{"formula": "pristine Cu(111)", "case": "C atom (in C6H15InN; bonded to 2 H, N and C) of reacted (3-dimethylaminopropyl)dimethylindium (split into C6H15InN (on Cu) and CH3 (on Cu)), coverage 1.14 per nm²", "xc": "PBEsol ΔSCF on r2SCAN+rVV10 geometries", "remark": "not checked against measurements; other products may be lower", "core-level C 1s binding-energy shift (relative to C bonded to 2 H, N and C in gaseous InMe2(dmp), after adding the adsorbate-free surface's work function) [eV]": -0.84}
{"formula": "gas-phase oxidative addition of CH3OH to Ir(acac)(CO)2 to give IrH(CH3O)(acac)(CO)2", "case": "acac: acetylacetonate", "xc": "ωB97X-D3(BJ)", "net charge on the Ir atom in reactant 1 by Hirshfeld partitioning [e]": 0.09, "R_O–H (reacting bond in reactant 2) [Å]": 0.96, "O-H Mayer BO (reacting bond, reactant 2)": 0.98, "q(O) (Hirshfeld, second reactant) [e]": -0.26}
{"formula": "rutile TiO2 with 1 Sn for Ti in 8 formula units", "case": "(110) film clamped to the lattice of RuO2, space group C2/m, the ideal rutile cell's axes a ≤ b, single domain at 0 K and fixed strain", "xc": "LDA", "remark": "the same calculation in r2SCAN+rVV10 missed its lab check; functionals disagree on whether it's polar; undoped rutile TiO2 comes out much too soft", "cross-plane relative permittivity ε_r from the D–E chord between ±1 MV/cm": 302, "electric-field-induced polarisation normal to the film plane at 1 MV/cm [μC/cm²]": 26.67, "out-of-plane energy storage density at 1 MV/cm [J/cm³]": 9.30}
{"formula": "Σ19 (331)[1-10] symmetric tilt grain boundary in diamond-cubic Si", "xc": "GGA-PBEsol", "remark": "from thin grains and few k-points, so it can be tenths of an eV off", "highest occupied eigenvalue relative to the bulk VBM [eV]": -0.04, "lowest unoccupied level relative to the bulk conduction band minimum [eV]": 0.01}
{"formula": "H-covered silicon (001) surface with 2×1 periodicity, apart from the reaction site, containing one C atom in the nearest like top-layer site not bonded to the reaction site", "case": "reaction Ge2H6(g) → GeH3* + GeH3* (dissociative adsorption) at the two atoms of one dimer (bare Si and bare Si), 2.36 nm² cell", "xc": "r2SCAN+rVV10", "TS bond distance Ge-Si, shorter of the two bonds formed in the reaction [Å]": 2.73, "distance between Ge and Si at the transition state, the longer of two bonds the reaction forms [Å]": 3.04, "R(Ge-Ge) in the transition-state geometry, bond broken [Å]": 2.54, "lower bound on ν_imag at the transition state [cm^-1]": 161}
{"formula": "GeO2 in the amorphous state", "case": "reaction Ge-O + HF → Ge-F + H-O of one molecule with one Ge-O bond, at one 1.77 Å bond picked for a low product, with the attacked Ge bonded to 4 O, and the leaving O to 2 Ge at an angle of 114° to the bond", "xc": "r2SCAN+rVV10", "remark": "barely checked against measurements; a learned potential made the glass; probably about 0.2 eV too low, to judge by coupled cluster on molecules", "transition-state energy relative to the gas-phase molecule and pristine glass [eV]": 0.03, "barrier height from the molecule's lowest-energy configuration adjacent to the bond [eV]": 0.48}
{"formula": "an O vacancy near the interface of monoclinic HfO2(001) on amorphous SiO2", "case": "0.6 Å into the amorphous SiO2 from interface 2, at a site bonded to 1 Hf + 1 Si", "xc": "HSE", "remark": "one site in one model", "net magnetic moment (spin only) in charge state 0 [μ_B]": 0.00, "shortest Si–Hf separation across the vacancy, charge state 0 [Å]": 3.08}
{"formula": "hydroxylated m-ZrO2(-111), bridging OH coverage 4.5 nm⁻²", "case": "reaction [C4H8O]H* + HfCl4 → [C4H8O]HfCl3* + HCl at a full inhibitor layer of butanal (bound by butanal + H* → C4H9O*; 3.0 per nm²), 1.33 nm² cell, gas at 10 Pa", "xc": "transition-state theory on ωB97M-V//r2SCAN+rVV10", "remark": "not checked against measurements; an unconfirmed saddle; the separated products may be too high; with estimated vibrations", "log10(r_net / s⁻¹) per site at 150 °C, competing reactions neglected": 4.2, "log10(r_net / s⁻¹) per site at 250 °C, competing reactions neglected": 4.1, "log10(r_net / s⁻¹) per site at 350 °C, competing reactions neglected": 4.1}
{"formula": "the reaction AlCl2* + CuCl* → AlCl3* + Cu* on Al-terminated θ-CuAl2(001)", "xc": "harmonic transition-state theory on r2SCAN+rVV10//rev-vdW-DF2", "remark": "the same calculation in rev-vdW-DF2 missed its lab check on barriers", "log10 of the forward reaction rate per site in s⁻¹ at unit coverages and 200 °C": 8.9, "log10 of the forward reaction rate per site in s⁻¹ at unit coverages and 300 °C": 9.5, "log10 of the forward reaction rate per site in s⁻¹ at unit coverages and 400 °C": 10.0}
{"formula": "amorphous In-Ga oxide (In:Ga = 3:1)", "case": "O atom (neighbours In at 2.12 Å (which has 6 O), In at 2.17 Å (5 O), In at 2.26 Å (6 O), In at 2.27 Å (5 O); 2.76 Å from the defect) at an O vacancy (charge +2; the missing O was bonded to 2 In and 1 Ga; nearest metals In at 2.4 Å, In at 2.5 Å, Ga at 3.0 Å, In at 3.2 Å and Ga at 3.4 Å)", "xc": "HSE06 ΔSCF on r2SCAN geometries", "remark": "not checked against measurements; a learned potential made the glass; without the cell's charged background, about 0.2 eV higher per unit of positive charge", "O 1s core-level shift (CLS) from the mean O binding energy in the pristine film [eV]": 0.29}
{"formula": "InGaZnO4", "sg": "P2/m", "case": "Al on Zn's site next to a vacancy of Zn, Ga and Zn ordered in rows, charge 0, spin 1/2, about C1 symmetry, nucleus: O with 1 Ga at 1.90 Å and 1 Zn at 2.00 Å, with the most spin", "xc": "r2SCAN on HSE06 geometries", "remark": "this charge is never the stable one; in a test radical the isotropic part was over 25% off the all-electron value", "isotropic hyperfine interaction with the oxygen-17 nucleus [MHz]": -88.5, "¹⁷O anisotropic hfi parameter (A∥ − a)/2 [MHz]": -111}
{"formula": "amorphous SiO2 with 4.1 OH per 100 Å² of surface", "case": "reaction [C5H9O2]* + HfCl4 → Cl* + [C5H9O2]HfCl3 at a full inhibitor layer of pivalic acid (bound by tBuCOOH + OH* → C5H9O2* + H2O; 2.8 per nm²), 1.45 nm² cell", "xc": "optB88-vdW//r2SCAN+rVV10", "remark": "not checked against measurements; one patch of a glass that a learned potential made; the slab has a lower form", "reaction energy from the separated reactants to the adsorbed products [eV]": -0.86, "ΔE_rxn (separated reactants → separated products) [eV]": 0.41}
{"formula": "conversion of the ring species cyclo[CCHCH(O)CHCH]* to cyclo[CCCH(O)CHCH]* with release of H* onto Ir(211)", "xc": "RPBE//rev-vdW-DF2", "remark": "not checked against measurements", "reaction energy for separately adsorbed reactants and products [eV]": 0.02}
{"formula": "gas-phase negative-ion formation process CoO + e⁻ → O⁻ + Co", "xc": "PBE0-D3(BJ)//ωB97X-D3(BJ)", "remark": "not checked against measurements", "reaction threshold energy from thermochemistry at 0 K [eV]": 2.53}
{"formula": "wurtzite-structure AlN containing 16.7 at.% calcium and 16.7 at.% silicon relative to total cations", "case": "(0001) film at -1% biaxial strain, one quasi-random Al32Ca8Si8N48 cell", "xc": "r2SCAN+rVV10", "effective coordination number of N": 3.3, "average bond length of N [Å]": 1.862}
{"formula": "the reaction Ru(CH3)Cp(CO)2* + H* → Ru(CH3)(CO)2* + CpH* on Ru(0001)", "xc": "r2SCAN+rVV10//rev-vdW-DF2", "remark": "this method puts whole depositions too far uphill", "reaction energy for separately adsorbed reactants and products [eV]": -0.33}
{"formula": "Cu at the coincidence-site interface formed by Ru(0001) and WC-structure TaN(0001) with Ta termination", "case": "one solute atom per 1.01 nm², matched at 16:13 surface cells, rotated by 13.9°, TaN strained by 2.2% and 2.2%", "xc": "GGA-PBEsol", "remark": "not checked against measurements; an idealized interface, with no sites tried inside the TaN", "E_seg at the most favorable segregation site, relative to a substitutional site in bulk Ru (negative if bound) [eV]": -0.75}
{"formula": "a single Ag adatom on Pd(111)", "xc": "transition-state theory on r2SCAN+rVV10 with PBEsol's prefactor", "remark": "this method missed its lab check on barriers; the slab's magnetism may be an artefact", "adatom hop rate per path along the easy diffusion direction at 25 °C [s⁻¹]": 4.9e+10}
{"formula": "polar orthorhombic (Pca21) ZrO2 with Ga on 6.25% of the cation sites and F on 3.12% of the anion sites", "case": "stress-free, one quasi-random Zr30Ga2O62F2 cell, lowest unconstrained path found for polarization reversal in 32 formula units", "xc": "HSE06 on r2SCAN+rVV10 geometries", "remark": "not checked against measurements; its saddle is one of uniform reversal", "ΔE_sw (switching barrier) [meV per formula unit]": 32.1}
{"formula": "one K atom on free-standing graphene with a Stone-Wales defect", "xc": "HSE06+rVV10 on r2SCAN+rVV10 geometries", "remark": "not checked against measurements", "trans-sheet penetration energy barrier measured from the as-landed position [eV]": 12.35}
{"formula": "Cr3Si-type Zr3Hg", "case": "r2SCAN structure", "xc": "LAK", "ballistic-limit conductance per cross-sectional area, current crossing the (001) plane [×10¹⁵ S/m²]": 0.436, "ballistic-limit conductance per cross-sectional area, current crossing the (110) plane [×10¹⁵ S/m²]": 0.447, "ballistic-limit conductance per cross-sectional area, current crossing the (111) plane [×10¹⁵ S/m²]": 0.446}
{"formula": "monoclinic hafnium oxide", "sg": "P21/c, monoclinic", "case": "Pd incorporated on the Hf sublattice, net spin 1 μB at charge -1 and 0 μB at charge -2, in a metastable form at charge -1", "xc": "DD-r2SCAN", "remark": "a lower electronic state was found; the carrier changes its orbital on the way; from an extrapolated curve; such barriers missed their lab check, and real ones can be far lower", "classical electron-capture energy barrier from the crossing of the configuration-coordinate curves, initial charge -1 [eV]": 0.87}
{"formula": "hydroxylated w-ZnO(0001) with a bridging OH density of 5.6 nm⁻²", "case": "band of the symmetric Mo-O stretch of O bonded to Mo and Zn (mixed with the skeletal bend at Zn bonded to four O; one mode per cell) at the reacting site after the step O-H* + MoO2Cl2 → O-MoO2Cl* + HCl, 1.1 nm² cell", "xc": "r2SCAN+rVV10", "remark": "not checked against measurements; the slab has an unscreened polarization field; the product may have lower forms", "out-of-plane IR intensity per cell [km/mol]": 49}
{"formula": "gas-phase dissociation SiMe3(NHMe)⁺ → SiMe3 + NHMe⁺ (rearranged)", "xc": "ωB97M-V//ωB97X-D3(BJ)", "remark": "not checked against measurements", "energy of dissociation at 0 K [eV]": 2.33}
{"formula": "AlAs (aluminum arsenide)", "case": "Nb incorporated on the Al sublattice", "xc": "HSE", "remark": "a charge may not be stable", "most positive stable charge [e]": 2}
{"formula": "a 4-atom Ti cluster on a free monolayer of MoS2, with one top S in 16 missing", "case": "lowest form found, unreacted with the surface", "xc": "r2SCAN+rVV10", "remark": "this method missed its lab check; each separated part has a vacancy of its own; rests on an intact structure that is metastable against reacting with the surface; the flat form isn't level", "island binding energy per atom with respect to well-separated adatoms (> 0 if bound) [eV]": -1.27, "E_2 + E_2 − E_N (adsorbed clusters, N the total number of atoms) [eV]": -0.77}
{"formula": "PdGe (palladium monogermanide)", "sg": "Pnma, orthorhombic", "case": "[010](001) slip, between atomic planes 0.98 Å apart, axes b < a < c", "xc": "r²SCAN", "remark": "not checked against measurements", "unstable stacking fault energy γ_usf with relaxation only normal to the slip plane [mJ/m²]": 1170, "u_max/u_slip on the γ-line, with relaxation only perpendicular to the slip plane": 0.5, "peak restoring shear stress from the GSFE curve, normal-only relaxation [GPa]": 11.33}
{"formula": "clean Si(001)-(2×1) with a single substitutional Sb in the top layer, at the nearest equivalent site not directly bonded to the reaction site", "case": "reaction AsH3(g) → AsH2* + H* (dissociative adsorption) at the two atoms of one dimer (bare Si and bare Si), 2.36 nm² cell", "xc": "HSE06-D3(BJ)//r2SCAN+rVV10", "remark": "r2SCAN+rVV10 missed its lab check on barriers", "forward reaction barrier from the adsorbed state [eV]": 0.61, "TS energy vs. separated reactants [eV]": -0.54, "ΔE‡_rev [eV]": 2.13}
{"formula": "a-Al2O3 functionalized with OH at 7.2 groups/nm²", "case": "Br atom (bonded to Ti; accepting an H bond from O; one of 2 alike) of intact adsorbed TiBr4, coverage 0.90 per nm²", "xc": "r2SCAN on r2SCAN+rVV10 geometries", "remark": "one small patch, and a learned potential made the glass; the surface is metastable, as it has a lower form; partly dissociated, with a bond stretched by over 18%; a bond of the surface opens", "Bader effective charge of bromine in the ground state [e]": -0.51, "Q_Bader of Br (final state, incl. core-hole charge) [e]": 0.10, "gain in QTAIM electron population of the adsorbate due to the core hole (exaggerates the charge transfer)": 0.22, "highest minus lowest initial-state Br 3d5/2 core-level shift (CLS) among like atoms [eV]": 0.07}
{"formula": "tin-doped tetragonal-phase Hf0.5Zr0.5O2 (P42/nmc), doping level 12.5% of cation sites", "case": "stress-free, one quasi-random Hf14Zr14Sn4O64 cell", "xc": "r²SCAN", "remark": "the same calculation in r2SCAN+rVV10 missed its lab check; the tetragonal cell is distorted, and is tetragonal only on average", "mean static k value at fixed strain": 47.8, "lowest principal static dielectric constant at constant strain": 17.3, "middle eigenvalue of the static dielectric tensor at fixed strain": 60.3, "highest principal static relative permittivity at constant strain": 65.6}
{"formula": "dissociation of adsorbed Ti(C2H5)(CH3)Cl2 into Ti(C2H4)(CH3)Cl2* and H* on Al-terminated Al3Ti(110)", "xc": "r2SCAN+rVV10//rev-vdW-DF2", "remark": "the same calculation in rev-vdW-DF2 missed its lab check; further bonds break past the saddle", "forward barrier E_a,fwd, referenced to the adsorbed reactant [eV]": 1.09}
{"formula": "formation of the CHF2CF⁺/H⁻ ion pair in electron collisions with free CHF2CHF molecules", "case": "parent molecule: 1,2,2-trifluoroethyl radical", "xc": "r2SCAN-D4//ωB97X-D3(BJ)", "remark": "not checked against measurements", "reaction threshold energy from thermochemistry at 0 K [eV]": 13.34}